According to r2SCAN+rVV10, wurtzite AlN with Sc on 41.7% of the cation sites ((0001) film at -1% biaxial strain, one quasi-random Al28Sc20N48 cell, single domain) has a clamped-ion elastic constant C33 of 350 GPa. At the r2SCAN+rVV10 level, scandium-doped ZrO2 in the polar Pca2_1 phase, Sc on 18.8% of cation sites with compensating V_O on 4.69% of O sites (stress-free, one quasi-random Zr26Sc6O61 cell, single domain, axis 1 the long one and 3 along the polarization as counted from fluorite) (remark: a more distorted form of the stress-free polar phase is lower) shows a clamped-ion elastic constant C33 of 427 GPa. At the r2SCAN+rVV10 level, Hf0.5Zr0.5O2 in the polar orthorhombic Pca2_1 phase ((001) film at -3% biaxial strain, one quasi-random Hf16Zr16O64 cell, single domain, axis 1 the long one and 3 along the polarization as counted from fluorite) shows a clamped-ion elastic constant C33 of 460 GPa.